orthorhombic La2Rh3Sn5 (Ibam) | r2SCAN | distance between the nearest rhodium and tin atoms: 2.58 Å | distance between the nearest lanthanum and tin atoms: 3.20 Å
trigonal Ba3Sc2HfO9 (P-3m1) | r2SCAN | distance between the nearest hafnium and oxygen atoms: 2.08 Å | distance between the nearest scandium and oxygen atoms: 2.09 Å | distance between the nearest barium and oxygen atoms: 2.94 Å
orthorhombic Y3ScO4Br4 (Amm2) | r²SCAN+rVV10 | distance between the nearest scandium and oxygen atoms: 2.05 Å | distance between the nearest yttrium and oxygen atoms: 2.20 Å | distance between the nearest yttrium and bromine atoms: 3.10 Å
tetragonal SrLa2Zn3 (P4/mmm) | r2SCAN | distance between the nearest lanthanum and zinc atoms: 3.22 Å | distance between the nearest strontium and zinc atoms: 3.40 Å
Rb2KNpCl6 (P21/c) | r²SCAN+rVV10 | distance between the nearest neptunium and chlorine atoms: 2.73 Å | distance between the nearest potassium and chlorine atoms: 3.02 Å | distance between the nearest rubidium and chlorine atoms: 3.24 Å
orthorhombic Sr2Pd2In (Fdd2) | r2SCAN | distance between the nearest palladium and indium atoms: 2.70 Å | distance between the nearest strontium and palladium atoms: 3.22 Å
triclinic AcNpO4(OH)2 (P-1) | r2SCAN | distance between the nearest oxygen and hydrogen atoms: 0.98 Å | distance between the nearest neptunium and oxygen atoms: 1.89 Å | distance between the nearest actinium and oxygen atoms: 2.48 Å
monoclinic NaLi2(NH)(NH2) (Pm) | r2SCAN | distance between the nearest nitrogen and hydrogen atoms: 1.02 Å | distance between the nearest lithium and nitrogen atoms: 1.96 Å | distance between the nearest sodium and nitrogen atoms: 2.58 Å